With PBE0-D3(BJ)/SMD//B3LYP-D4, we obtain for the aqueous cleavage of the Ge-Si bond of GeH(GeH3)2-SiH3 (a cluster model of SiGe) by F⁻ (3 further explicit waters, etchant at 1 mol/L, an alternative to the lowest path found, direct path with no adduct) (remark: this method missed its lab check; rough, as a constrained structure stands in for a saddle; ωB97M-V's barriers for Ge and SiGe are far above those from measured etch rates) an activation free energy at 25 °C (largest rise from the reactants or any earlier minimum) of 186.9 kJ/mol.
With LC-ωPBE-D3(BJ)/SMD//B3LYP-D4, we obtain for the aqueous cleavage of the Ge-O bond of Ge(GeH3)3-OH (a cluster model of germanium) by H2O2 (keeping its O-O bond) (3 further explicit waters, etchant at 1 mol/L, associative path) (remark: this method missed its lab check) an activation free energy at 25 °C (largest rise from the reactants or any earlier minimum) of 105.9 kJ/mol and a decadic logarithm of the Eyring–Polanyi rate per bond in s⁻¹ at 25 °C with etchant at 1 mol dm⁻³ of -5.8.
Calculations on the aqueous cleavage of the In-O bond of In(OH)2(H2O)-OIn(OH)2(H2O) (a cluster model of In2O3) by HF (3 further explicit waters, etchant at 1 mol/L, a path on which the metal first binds the new group) with PBE0-D3(BJ)/SMD//B3LYP-D4 (remark: this method missed its lab check; the metal has fewer neighbors than in many solids, so may react far more easily than its film; the metal may hold too few waters; ωB97M-V's barriers on metals are below measured ones; forms with a further bridge, which can be much lower, were left out) yield an activation free energy at 25 °C (largest rise from the reactants or any earlier minimum) of 46.4 kJ/mol and a decadic logarithm of the Eyring–Polanyi rate per bond in s⁻¹ at 25 °C with etchant at 1 mol dm⁻³ of 4.7.
Calculations on F⁻-induced Si–N scission of Si(OSiH3)(NH2)2-NHSiH3 (SiON cluster model) in water (3 further explicit waters, etchant at 1 mol/L, associative path) with r2SCAN-D4/SMD//B3LYP-D4 (remark: this method missed its lab check; ωB97M-V's Si-N barriers are far below those from measured etch rates) yield an activation free energy at 25 °C (largest rise from the reactants or any earlier minimum) of 68.2 kJ/mol and a decadic logarithm of the Eyring–Polanyi rate per bond in s⁻¹ at 25 °C with etchant at 1 mol dm⁻³ of 0.8.
With PBE0-D3(BJ)/SMD//B3LYP-D4, we obtain for the cleavage of the Ge-H bond in GeF3-H by aqueous F⁻ (3 further explicit waters, etchant at 1 mol/L, associative path) (remark: this method missed its lab check; ωB97M-V's barriers for Ge and SiGe are far above those from measured etch rates) a largest free energy barrier at 25 °C measured from the reactants or any preceding on- or off-pathway minimum of 86.6 kJ/mol and a decadic logarithm of the Eyring–Polanyi rate per bond in s⁻¹ at 25 °C with etchant at 1 mol dm⁻³ of -2.4.
With ωB97M-V/C-PCM//B3LYP-D4, we obtain for the wet-etch step in which HCl in water breaks the Si-O bond of the SiO2 cluster model Si(OH)F2-OSiH3 (3 further explicit waters, etchant at 1 mol/L, its parts already together, associative path) (remark: this method missed its lab check) an activation free energy at 25 °C (largest rise from the reactants or any earlier minimum) of 83.5 kJ/mol and a log10 of the reaction rate per bond in 1/s from the Eyring equation at 25 °C with the preassociated etchant complex at 1 M of -1.8.
With ωB97M-V/C-PCM//B3LYP-D4, we obtain for the aqueous cleavage of the Hf-O bond of Hf(OH)3-OZr(OH)3 (a cluster model of doped or mixed HfO2) by water (3 further explicit waters, in pure water, hydrolysis) (remark: this method missed its lab check; the metal has fewer neighbors than in many solids, so may react far more easily than its film; the metal may hold too few waters; ωB97M-V's barriers on metals are below measured ones; forms with a further bridge, which can be much lower, were left out) an activation free energy at 25 °C (largest rise from the reactants or any earlier minimum) of 69.1 kJ/mol and a log10 of the Eyring rate constant per bond (s⁻¹) in pure water at 25 °C of 0.7.
Calculations on Si–O bond cleavage in SiH(OH)2–OSiH3 (HSQ cluster model) by H3PO4 in aqueous solution (3 further explicit waters, etchant at 1 mol/L, a second alternative to the lowest path found, associative path) with LC-ωPBE-D3(BJ)/SMD//B3LYP-D4 (remark: this method missed its lab check) yield an activation free energy at 25 °C (largest rise from the reactants or any earlier minimum) of 71.1 kJ/mol.
Calculations on the aqueous cleavage of the Si-Si bond of Si(SiH3)2F-SiH3 (a cluster model of silicon) by HF2⁻ (3 further explicit waters, etchant at 1 mol/L, associative path) with PBE0-D3(BJ)/SMD//B3LYP-D4 (remark: this method missed its lab check; B3LYP-D4 and ωB97M-V disagree, so the saddle may be misplaced) yield an activation free energy at 25 °C (largest rise from the reactants or any earlier minimum) of 87.0 kJ/mol and a decadic logarithm of the Eyring–Polanyi rate per bond in s⁻¹ at 25 °C with etchant at 1 mol dm⁻³ of -2.5.
With PBE0-D3(BJ)/SMD//B3LYP-D4, we obtain for the aqueous SiH3-Cl + HF2⁻ reaction (Si-Cl bond broken) (3 further explicit waters, etchant at 1 mol/L, an alternative to the lowest path found, associative path) (remark: this method missed its lab check; rough, as a constrained structure stands in for a saddle) an activation free energy at 25 °C (largest rise from the reactants or any earlier minimum) of 30.4 kJ/mol.
With LC-ωPBE-D3(BJ)/SMD//B3LYP-D4, we obtain for NH2O⁻-mediated Si–N bond breaking in the Si(NH2)3-NHSiH3 cluster model of silicon nitride in water (3 further explicit waters, etchant at 1 mol/L, associative path) (remark: this method missed its lab check; ωB97M-V's Si-N barriers are far below those from measured etch rates) an activation free energy at 25 °C (largest rise from the reactants or any earlier minimum) of 62.9 kJ/mol and a decadic logarithm of the Eyring–Polanyi rate per bond in s⁻¹ at 25 °C with etchant at 1 mol dm⁻³ of 1.8.
With r2SCAN-D4/SMD//B3LYP-D4, we obtain for the aqueous-phase F⁻ attack that cleaves the Si–N bond of the SiN_x model cluster Si(NH2)F2-NHSiH3 (3 further explicit waters, etchant at 1 mol/L, associative path) (remark: this method missed its lab check; ωB97M-V's Si-N barriers are far below those from measured etch rates) a largest free energy barrier at 25 °C measured from the reactants or any preceding on- or off-pathway minimum of 61.1 kJ/mol and a decadic logarithm of the Eyring–Polanyi rate per bond in s⁻¹ at 25 °C with etchant at 1 mol dm⁻³ of 2.1.
Calculations on aqueous germanium–germanium bond oxidation in the GeH(GeH3)F–GeH3 cluster model of Ge with peracetic acid as the oxidant (3 further explicit waters, etchant at 1 mol/L, an alternative to the lowest path found, one-step oxidation) with ωB97M-V/C-PCM//B3LYP-D4 (remark: this method missed its lab check; probably too high, as this functional overestimates saddles with a long O-O bond; ωB97M-V's barriers for Ge and SiGe are far above those from measured etch rates) yield an activation free energy at 25 °C (largest rise from the reactants or any earlier minimum) of 135.5 kJ/mol.
Calculations on the aqueous cleavage of the Si-N bond of Si(OH)2-NH in the ring Si(OH)2NH(SiH2NH)3 (a cluster model of silicon nitride) by F⁻ (3 further explicit waters, etchant at 1 mol/L, an alternative to the lowest path found, associative path) with ωB97M-V/C-PCM//B3LYP-D4 (remark: this method missed its lab check; ωB97M-V's Si-N barriers are far below those from measured etch rates) yield an activation free energy at 25 °C (largest rise from the reactants or any earlier minimum) of 75.4 kJ/mol.
Calculations on the Si–O bond-breaking reaction of the SiO2 model cluster Si(OH)F2-OSiH3 with HF and H3PO4 in water (3 further explicit waters, etchant at 1 mol/L, its parts already together, associative path) with r2SCAN-D4/SMD//B3LYP-D4 (remark: this method missed its lab check) yield an activation free energy at 25 °C (largest rise from the reactants or any earlier minimum) of 35.9 kJ/mol and a log10 of the reaction rate per bond in 1/s from the Eyring equation at 25 °C with the preassociated etchant complex at 1 M of 6.5.
With DLPNO-CCSD(T)/CBS//B3LYP-D4 plus ωB97M-V/SMD solvation, we obtain for the aqueous cleavage of the Ge-H bond of GeH(SiH3)2-H (a cluster model of SiGe) by OH⁻ (3 further explicit waters, etchant at 1 mol/L, direct path with no adduct) (remark: this method missed its lab check; ωB97M-V's barriers for Ge and SiGe are far above those from measured etch rates) an activation free energy at 25 °C (largest rise from the reactants or any earlier minimum) of 139.5 kJ/mol and a decadic logarithm of the Eyring–Polanyi rate per bond in s⁻¹ at 25 °C with etchant at 1 mol dm⁻³ of -11.6.
With ωB97M-V/C-PCM//B3LYP-D4, we obtain for the aqueous cleavage of the Al-O bond of [Al(OH)3-OSi(OH)3]⁻ (a cluster model of a silicate of Al) by F⁻ (3 further explicit waters, etchant at 1 mol/L, a path on which the metal first binds the new group) (remark: this method missed its lab check; continuum solvation is poor at so high a charge; the metal has fewer neighbors than in many solids, so may react far more easily than its film; the metal may hold too few waters; ωB97M-V's barriers on metals are below measured ones; forms with a further bridge, which can be much lower, were left out) an activation free energy at 25 °C (largest rise from the reactants or any earlier minimum) of 47.6 kJ/mol and a decadic logarithm of the Eyring–Polanyi rate per bond in s⁻¹ at 25 °C with etchant at 1 mol dm⁻³ of 4.5.
Calculations on the aqueous cleavage of the B-O bond of B(OH)2-OSi(OH)3 (a cluster model of borosilicate glass) by HCl (3 further explicit waters, etchant at 1 mol/L, its parts already together, associative path) with r2SCAN-D4/SMD//B3LYP-D4 (remark: this method missed its lab check) yield an activation free energy at 25 °C (largest rise from the reactants or any earlier minimum) of 95.4 kJ/mol and a log10 of the reaction rate per bond in 1/s from the Eyring equation at 25 °C with the preassociated etchant complex at 1 M of -3.9.
Calculations on the aqueous cleavage of the Ti-N bond of Ti(NH2)3-NHTi(NH2)3 (a cluster model of a nitrogen-rich nitride of Ti) by HF with H3O⁺ (3 further explicit waters, etchant at 1 mol/L, its parts already together, a path on which the metal first binds the new group) with ωB97M-V/SMD//B3LYP-D4 (remark: this method missed its lab check; the vibrations don't confirm a saddle; a lower path may exist; the metal has fewer neighbors than in many solids, so may react far more easily than its film; the metal may hold too few waters; ωB97M-V's barriers on metals are below measured ones; forms with a further bridge, which can be much lower, were left out) yield an activation free energy at 25 °C (largest rise from the reactants or any earlier minimum) of 124.9 kJ/mol and a log10 of the reaction rate per bond in 1/s from the Eyring equation at 25 °C with the preassociated etchant complex at 1 M of -9.1.
With LC-ωPBE-D3(BJ)/SMD//B3LYP-D4, we obtain for the aqueous cleavage of the Ge-O bond of Ge(OH)2F-OGe(OH)3 (a cluster model of GeO2) by HF (3 further explicit waters, etchant at 1 mol/L, associative path) (remark: this method missed its lab check) an activation free energy at 25 °C (largest rise from the reactants or any earlier minimum) of 24.7 kJ/mol and a decadic logarithm of the Eyring–Polanyi rate per bond in s⁻¹ at 25 °C with etchant at 1 mol dm⁻³ of 8.5.
With PBE0-D3(BJ)/SMD//B3LYP-D4, we obtain for the aqueous cleavage of the Si-O bond of SiF-O at a corner of the cage Si4O6, whose other corners bear H (a cluster model of SiO2) by F⁻ (3 further explicit waters, etchant at 1 mol/L, associative path) (remark: this method missed its lab check; rough, as its top isn't a saddle) an activation free energy at 25 °C (largest rise from the reactants or any earlier minimum) of 40.2 kJ/mol and a decadic logarithm of the Eyring–Polanyi rate per bond in s⁻¹ at 25 °C with etchant at 1 mol dm⁻³ of 5.7.
Calculations on the aqueous cleavage of the Si-C bond of Si(OH)3-CH2SiH3 (a cluster model of SiC or SiCO) by HF2⁻ (1 further explicit water, etchant at 1 mol/L, associative path) with DLPNO-CCSD(T)/CBS//B3LYP-D4 plus ωB97M-V/SMD solvation (remark: this method missed its lab check; B3LYP-D4 and ωB97M-V disagree, so the saddle may be misplaced; with so few waters the separated reactants lie too high, so the etchant seems too reactive) yield an activation free energy at 25 °C (largest rise from the reactants or any earlier minimum) of 137.6 kJ/mol and a decadic logarithm of the Eyring–Polanyi rate per bond in s⁻¹ at 25 °C with etchant at 1 mol dm⁻³ of -11.3.
With r2SCAN-D4/SMD//B3LYP-D4, we obtain for the aqueous cleavage of the Si-As bond of Si(OH)3-AsH2 (a cluster model of arsenic-doped silicon) by OH⁻ (3 further explicit waters, etchant at 1 mol/L, associative path) (remark: this method missed its lab check) an activation free energy at 25 °C (largest rise from the reactants or any earlier minimum) of 58.3 kJ/mol and a decadic logarithm of the Eyring–Polanyi rate per bond in s⁻¹ at 25 °C with etchant at 1 mol dm⁻³ of 2.6.
Calculations on silicon–carbon bond scission by the OH⁻ ion in water for SiC or SiCO modeled as the cluster Si(OH)3-CH2SiH3 (4 further explicit waters, etchant at 1 mol/L, associative path) with r2SCAN-D4/SMD//B3LYP-D4 (remark: this method missed its lab check; B3LYP-D4 and ωB97M-V disagree, so the saddle may be misplaced) yield an activation free energy at 25 °C (largest rise from the reactants or any earlier minimum) of 107.0 kJ/mol and a decadic logarithm of the Eyring–Polanyi rate per bond in s⁻¹ at 25 °C with etchant at 1 mol dm⁻³ of -6.0.